Calculations on Au2SnTe3 (No. 44) with r²SCAN+rVV10 yield a V/N of 32.0 Å³ per atom.

Calculations on Tl3LaSm2Te6 (C2/m) with r²SCAN+rVV10 yield an electric field gradient V_zz at La of 0.85 ×10²¹ V/m², an EFG asymmetry (La) of 0.62, an absolute value of the nuclear quadrupole coupling constant of lanthanum of 4.26 MHz and a highest NQR transition frequency for La of 0.875 MHz.

Calculations on Pd5Pt4Ag (No. 123) with r2SCAN yield a theoretical band gap in the presence of spin-orbit coupling of 0.00 eV.

With r2SCAN, we obtain for Sc3Pd4Zn4 (No. 71) a Sc 3d orbital occupancy per atom of 1.8, a centre of gravity of the occupied Sc 3d states with respect to the Fermi energy of -2.15 eV, a Pd 4d orbital occupancy per atom of 9.5, a centre of gravity of the occupied Pd 4d states with respect to the Fermi energy of -3.51 eV, a Zn 3d orbital occupancy per atom of 10 and a centre of gravity of the occupied Zn 3d states with respect to the Fermi energy of -7.41 eV.

With r2SCAN, we obtain for Sc4Hf2Sn3N3 (No. 15) a Sn 5p orbital occupancy per atom of 2.9, a centre of gravity of the occupied Sn 5p states with respect to the Fermi energy of -3.25 eV, a N 2p orbital occupancy per atom of 4.1 and a centre of gravity of the occupied N 2p states with respect to the Fermi energy of -5.01 eV.

Calculations on Mn2Rh2O7 (Fd-3m) with r²SCAN+U yield a bulk modulus K of 167 GPa.

With r²SCAN+U, we obtain for BiMn(BO3)2 (No. 2) a T_N of 7.4 K, a mean-field ordering temperature of 12 K, an asymptotic Curie temperature of 3.9 K, a magnon band width of 2.7 meV and a largest spin-wave velocity of 0.56 km/s.

With r2SCAN, we obtain for BaGaSn3 (No. 107) a Bader volume averaged over Ba sites of 29.2 Å³, a Bader volume averaged over Ga sites of 22.8 Å³ and a Bader volume averaged over Sn sites of 32.0 Å³.

Calculations on AlTeBr (C2/m) with r²SCAN + spin-orbit coupling yield a r2SCAN band gap with spin-orbit coupling of 2.34 eV.

With r2SCAN, we obtain for Ag7ZnF12 (R-3) an Ag 4d orbital occupancy per atom of 9.6, a centre of gravity of the occupied Ag 4d states with respect to the Fermi energy of -2.17 eV, a Zn 3d orbital occupancy per atom of 10, a centre of gravity of the occupied Zn 3d states with respect to the Fermi energy of -4.43 eV, a F 2p orbital occupancy per atom of 5.7 and a centre of gravity of the occupied F 2p states with respect to the Fermi energy of -4.11 eV.

With r2SCAN, we obtain for Sc5PdZn4 (No. 123) an ε′(633 nm) of -0.67 and an imaginary dielectric function ε_2(633 nm) of 14.

Calculations on Na2AcIO6 (No. 14) with r2SCAN yield a r2SCAN band gap without spin-orbit coupling of 3.38 eV.

With r²SCAN+rVV10, we obtain for GeP (P-3m1) a ⟨q_Bader⟩(Ge) of 0.52 e and a ⟨q_Bader⟩(P) of -0.52 e.

With r²SCAN shifted to the HSE06 gap + spin-orbit coupling, we obtain for Na3NpO4(OH)2 (No. 43) a refractive index n_a at 589 nm of 1.74, a refractive index n_b at 589 nm of 1.80 and a real part of the refractive index for E ∥ c at 589 nm of 1.86.

With r2SCAN, we obtain for La3O3Se (No. 148) a number of electrons per f.u. not assigned to any atom of 0.23.

Calculations on Ti3MnCo4 (No. 166) with r2SCAN yield an ε′(633 nm) of 20 and an imaginary dielectric function ε_2(633 nm) of 22.

Calculations on HgBeO2 (No. 122) with r2SCAN yield a m_h* (ab plane) of 1.5 m_0 and a c-axis hole mass m_h,c of 12 m_0.

With r2SCAN, we obtain for Sc6PN2S3 (No. 12) a formation enthalpy of -2.00 eV/atom.

With r2SCAN, we obtain for Cs2KNp3O12 (No. 166) a formation energy relative to the convex hull of 27 meV/atom, a crystal binding energy relative to isolated atoms of 5.36 eV/atom, a ρ of 5.91 g/cm3 and a formation energy E_f calculated with spin–orbit coupling (SOC) of -2.669 eV/atom.

With r2SCAN, we obtain for Ba2ErBiO6 (No. 12) a conduction-band density-of-states effective mass of 0.55 m_0, a N_c at 300 K of 1e+19 cm^-3, an energy separation between the two lowest conduction bands of 2.81 eV, a hole effective mass of 2.5 m_0, a m_dh* of 10 m_0 and a N_V (300 K) of 8e+20 cm^-3.

Calculations on TaFeNi2 (No. 123) with r2SCAN yield a V/N of 12.2 Å³ per atom.

Calculations on Ca4Mg3Au (No. 123) with r2SCAN yield an optical absorption per unit volume of a small spherical particle in water between 400 and 700 nm of 36 μm²/μm³ and an optical absorption per unit volume of a small spherical particle in water between 700 and 1350 nm of 6.4 μm²/μm³.

Calculations on Nb5W4Rh (P4/mmm) with r2SCAN yield a free-carrier plasma frequency of 4.96 eV, a Fermi velocity v_F (rms) of 5.19 ×10⁵ m/s, a ρλ of 11.9 ×10⁻¹⁶ Ω m², a min. plasma freq. of 4.25 eV, a maximum Drude plasma frequency of 5.28 eV and a best-axis ρλ of 10.4 ×10⁻¹⁶ Ω m².

Calculations on Ra2PoF8 (No. 44) with r2SCAN yield a formation energy relative to the convex hull of 2 meV/atom, a crystal binding energy relative to isolated atoms of 4.45 eV/atom, a ρ of 7.61 g/cm3 and a formation energy E_f calculated with spin–orbit coupling (SOC) of -3.268 eV/atom.